We ran r2SCAN ΔSCF on HSE06 geometries on a Si atom (bonded to 3 Si at 2.32 to 2.36 Å; 2.1 Å from the defect's centre; 4.6 Å into the Si from the interface) at a Si vacancy (charge -2; 3.4 Å into the Si from the interface) in a stack of SiO2 on Si(001) (model 3) (remark: atoms' shifts narrowly missed their lab check; one small model of the interface; the frozen core made Si's shifts 12% too large in test molecules; not converged with the cell's size) and found that its defect-induced shift in the Si 2p binding energy of the same atom is -1.21 eV.

We ran r2SCAN ΔSCF on HSE06 geometries on a Si atom (bonded to 4 O at 1.58 to 1.70 Å; 1.8 Å from the defect's centre; 1.1 Å into the amorphous SiO2 from the interface) at an O vacancy (charge +2; 0.6 Å into the amorphous SiO2 from the interface) in a stack of HfO2 (monoclinic, (001) orientation) on SiO2 (amorphous) (remark: atoms' shifts narrowly missed their lab check; one small model of the interface; atoms move off their sites; the frozen core made Si's shifts 12% too large in test molecules) and found that its Si 2p BE shift (reference: mean peak position inside the amorphous SiO2, defect absent) is 0.81 eV.

We ran HSE06 ΔSCF on r2SCAN geometries on an Au substitutional adjacent to a Te substitutional (Au_Si–Te_Si) in c-silicon (charge -1, atom: Si with 3 Si at 2.32 to 2.33 Å and 1 Au at 2.34 Å, 2.3 Å from the defect) (remark: such values missed their lab check; one k-point can split like atoms by about 0.3 eV; the frozen core may make Si's shifts 10 to 20% too large) and found that its Si 2p BE shift vs. pristine crystal is -1.09 eV.

We ran PBEsol ΔSCF on HSE06 geometries on a Si atom (bonded to 4 Si at 2.35 to 2.37 Å; 2.8 Å from the defect's centre; 7.4 Å into the Si0.5Ge0.5 from the Si0.5Ge0.5/SiO2 interface at the channel's upper face) at interstitial H (charge -1; 7.2 Å into the Si0.5Ge0.5 from the Si0.5Ge0.5/SiO2 interface at the channel's upper face) in a stack of HfO2/SiO2 on strained Si0.5Ge0.5(001) with the in-plane lattice constant of Si (remark: atoms' shifts narrowly missed their lab check; one small model of the interface; the alloy is an ordered stand-in; the frozen core made Si's shifts 12% too large in test molecules) and found that its defect-induced shift in the Si 2p binding energy of the same atom is -0.22 eV, its Si 2p binding-energy shift excluding final-state screening, vs. the same atom with no defect is -0.21 eV and its final-state (screening) contribution to the Si 2p binding energy shift relative to the same atom in the defect-free structure is -0.01 eV.